First-principles data

Q: What does r²SCAN+rVV10 give for polar orthorhombic ZrO₂ (space group Pca2_1) with 3.12% of the cations replaced by Mg and 3.12% by Mo (stress-free boundary conditions, one quasirandom Zr₃₀MgMoO₆₄ simulation cell, whole-cell polarization switching that swaps polar and spacer layers) (remark: the band's highest image may be no saddle; another path to the same state is lower)?
A: The V‡ per cation site is 36.76 Å3 and the calculated energy band gap (at the transition state) is 2.70 eV.

Q: What does r²SCAN+rVV10 give for the etch step (*O)2SiF2 + CF3(g) → (*O)SiF2(CF3) + *O• (CF3• breaking the Si-O back bond, from the Si side; once the site has reacted with 1 HF) on (101) surface of α-cristobalite SiO₂ with 4.9 fluorine atoms per square nanometer (simulation cell of 1.63 nm²) (remark: charges from the smooth valence density)?
A: The q_Bader(reacting O) at the TS is -1.02 e, the q_Bader(reacting Si) at the TS is 3.19 e and the q_Bader(reacting C) at the TS is 1.27 e.

Task: estimate the rev-vdW-DF2 result for Zr(CH3O)(MeCp)(CH3) adsorbed on Si-terminated ZrSi2(021) (axes c < a < b).
Answer: net QTAIM charge on the adsorbate 0.10 e, adsorbate-induced work function change, one adsorbate per 1.53 nm² -0.74 eV and top harmonic vibrational frequency of the adsorbed species 3147 cm⁻¹

Q: What does rev-vdW-DF2//r²SCAN+rVV10 give for SiH₂I₂ on OH/H-terminated Ge(100)-(2×1), one of each per dimer, with the OH groups all on one side of the dimer row (coverage 0.78 per nm², reacted: split into SiO2H3I (with H2O2 from the surface, unbound), H (on Ge) and I (on Ge), 1 Si-H and 1 I-Si bonds opened) (remark: not checked against measurements; other products may be lower)?
A: The reactive chemisorption energy, gas-phase reference (negative = exothermic) is -2.58 eV.

Q: What does r²SCAN molecular dynamics give for one impact of a neutral 35 eV Ar atom on rearranged form of amorphous Si3N4 with F and NH (incident along the normal, on a line that passes 1.77 Å from H 0.7 Å above the top and 1.30 Å from N at the top, slab at 0 K, depths below the host's highest atom, negative above it) (remark: one trajectory, not a mean; a learned potential made the glass)?
A: The change in potential energy ΔU at t = 246.6 fs is 14.53 eV and the change in potential energy ΔU at t = 327.3 fs is 9.42 eV.

Task: estimate the B2GP-PLYP-D3(BJ)//ωB97X-D3(BJ) result for the gas-phase dissociative electron attachment e⁻ + SbCl2(OtBu) → SbCl2⁻ + OtBu (remark: not checked against measurements; a ground state's spin is unsure).
Answer: Eth (thermochemical, 0 K) 1.39 eV

Q: What does TASK give for an As vacancy with added Cl near the interface of Al2O3 on cation-terminated In0.5Ga0.5As(001) (2.0 Å into the In0.5Ga0.5As from interface 1, the upper cation-terminated (001) face of In0.5Ga0.5As against Al2O3) (remark: one site in one model; shallow levels aren't counted)?
A: The lowest-energy charge state with the Fermi level at the In₀.₅Ga₀.₅As valence band edge is 2 e and the stable charge state for the Fermi level at the In₀.₅Ga₀.₅As conduction band minimum is 0.00 e.

Task: estimate the RPBE//rev-vdW-DF2 result for SiH₃Cl* → SiH₂Cl* + H* on Ni/Si-terminated NiSi(111) with 8.6 preadsorbed CO per nm² (in-plane cell area 1.16 nm²) (remark: the surface itself rearranges).
Answer: transition-state energy referenced to the vapour-phase reactant 1.76 eV

Task: estimate the ωB97M-V/SMD//B3LYP-D4 result for aqueous W-O scission with HF₂⁻ as the etching species (WO₂(OH)-OWO₂OH cluster for WO₃) (6 additional explicit waters, etchant concentration 1 mol/L, via initial coordination of the entering group to the metal) (remark: this method missed its lab check; includes the metal's uptake of water; the metal may hold too few waters; forms with a further bridge, which can be much lower, were left out).
Answer: electronic energy of the pre-reaction complex with respect to the separated reactants -157.0 kJ mol⁻¹, electronic energy of the first transition structure (W–F formation accompanied by H transfer) measured from the reactants at infinite separation -128.2 kJ mol⁻¹, electronic energy of the 1st intermediate (target bond intact, non-water ligand added to the metal) minus the sum of the electronic energies of the isolated reactants -166.9 kJ mol⁻¹, second-TS electronic energy referenced to the separated reactants, W-F forms and H transfer -135.2 kJ mol⁻¹, electronic energy change from separated reactants to the second intermediate, in which the metal has gained a ligand other than water and the bond is still intact -191.2 kJ mol⁻¹ and TS3 electronic energy (W-O bond breaks, vs. free reactants) -130.7 kJ mol⁻¹

Q: What does r2SCAN give for an O atom (bonded to 3 In and 1 Zn at 2.03 to 2.34 Å) in amorphous phase of In-Ga-Zn-O with 2:3:1 cation stoichiometry (defect-free quenched configuration #7) (remark: such values missed their lab check; a learned potential made the glass)?
A: The ¹⁷O QCC (C_Q) is 3.18 MHz and the electric field gradient asymmetry parameter is 0.39.

Task: estimate the PBEsol result for Bi_5 cluster adsorbed on Rh(111) (most favorable lying-down configuration).
Answer: shortest Bi-Bi distance in the cluster 3.32 Å, nearest-neighbour distance to surface Rh 2.61 Å, net Bader charge of the cluster 1.79 e, μ_spin(cluster), Hirshfeld 0.0 μ_B and E_adh (vs. isolated cluster at its as-adsorbed geometry, positive if bound) 16.74 eV

Q: What does collision theory for hard spheres 5 Å across give for the gas-phase insertion NbF5 + SiHCl → Nb(SiHClF)F4 (remark: not checked against measurements; no saddle was found, and the real rate may be far lower; may be far slower at low pressure)?
A: The upper-bound log₁₀[k∞(100 °C)/(cm³ molec⁻¹ s⁻¹)] is -9.5, the upper-bound log₁₀[k∞(200 °C)/(cm³ molec⁻¹ s⁻¹)] is -9.4, the upper-bound log₁₀[k∞(300 °C)/(cm³ molec⁻¹ s⁻¹)] is -9.4 and the upper-bound log₁₀[k∞(400 °C)/(cm³ molec⁻¹ s⁻¹)] is -9.4.